r²SCAN run on SrNiSn2 (R-3m) finished: strontium 4d density of states at the Fermi energy per eV per strontium atom = 0.35, nickel 3d density of states at the Fermi energy per eV per nickel atom = 0.34, tin 5s density of states at the Fermi energy per eV per tin atom = 0.016, tin 5p density of states at the Fermi energy per eV per tin atom = 0.29
r²SCAN run on monoclinic Y6N3SeS2 (C2/m) finished: yttrium 4d density of states at the Fermi energy per eV per yttrium atom = 0.56, nitrogen 2p density of states at the Fermi energy per eV per nitrogen atom = 0.066, selenium 4p density of states at the Fermi energy per eV per selenium atom = 0.078, sulfur 3p density of states at the Fermi energy per eV per sulfur atom = 0.071
r²SCAN run on orthorhombic Y4Rh3Ga (Pmm2) finished: yttrium 4d density of states at the Fermi energy per eV per yttrium atom = 0.64, rhodium 4d density of states at the Fermi energy per eV per rhodium atom = 0.31, gallium 4s density of states at the Fermi energy per eV per gallium atom = 0.029, gallium 4p density of states at the Fermi energy per eV per gallium atom = 0.91
r²SCAN run on Nb3S4 (P63/m) finished: niobium 4d density of states at the Fermi energy per eV per niobium atom = 0.85, sulfur 3p density of states at the Fermi energy per eV per sulfur atom = 0.17
r²SCAN run on orthorhombic Pt2ZrSi (Cmcm) finished: platinum 5d density of states at the Fermi energy per eV per platinum atom = 0.25, zirconium 4d density of states at the Fermi energy per eV per zirconium atom = 0.57, silicon 3p density of states at the Fermi energy per eV per silicon atom = 0.26
r²SCAN run on orthorhombic LaYCo3 (Cmcm) finished: lanthanum 5d density of states at the Fermi energy per eV per lanthanum atom = 0.30, lanthanum 4f density of states at the Fermi energy per eV per lanthanum atom = 0.024, yttrium 4d density of states at the Fermi energy per eV per yttrium atom = 0.34, cobalt 3d density of states at the Fermi energy per eV per cobalt atom = 0.33
r²SCAN run on hexagonal TiTaCAs (P-6m2) finished: titanium 3d density of states at the Fermi energy per eV per titanium atom = 0.37, tantalum 5d density of states at the Fermi energy per eV per tantalum atom = 0.36, carbon 2p density of states at the Fermi energy per eV per carbon atom = 0.032, arsenic 4s density of states at the Fermi energy per eV per arsenic atom = 0.009, arsenic 4p density of states at the Fermi energy per eV per arsenic atom = 0.049
r²SCAN run on tetragonal ordered Zr0.5Ti0.5Ga (P4/mmm) finished: zirconium 4d density of states at the Fermi energy per eV per zirconium atom = 0.68, titanium 3d density of states at the Fermi energy per eV per titanium atom = 0.87, gallium 4s density of states at the Fermi energy per eV per gallium atom = 0.027, gallium 4p density of states at the Fermi energy per eV per gallium atom = 0.16